Computed values

CsRb2LaBr6 (space group P21/c) by r2SCAN+rVV10 → mean Bader charge (Cs) 0.85 e, mean Bader charge (Rb) 0.86 e, mean Bader charge (La) 2.02 e, mean Bader charge (Br) -0.76 e